Computed values

compound	system	theory	remark	initial-state O 1s binding-energy shift from the perfect crystal (one atom 0.7 Å from the defect's centre) [eV]	initial-state O 1s binding-energy shift from the perfect crystal (one atom 2.0 Å from the defect's centre) [eV]	initial-state O 1s binding-energy shift from the perfect crystal (one atom 2.4 Å from the defect's centre, the lower in value of 2 sorts there) [eV]	initial-state O 1s binding-energy shift from the perfect crystal (one atom 2.4 Å from the defect's centre, the higher in value of 2 sorts there) [eV]	initial-state O 1s binding-energy shift from the perfect crystal (one atom 2.5 Å from the defect's centre) [eV]	initial-state O 1s binding-energy shift from the perfect crystal (one atom 2.7 Å from the defect's centre) [eV]
α-quartz SiO<sub>2</sub>	nearest-neighbor B<sub>Si</sub>–As<sub>Si</sub> pair, defect charge of 0	r2SCAN meta-GGA	such values missed their lab check	0.52	-0.74	-0.77	1.33	-0.80	1.33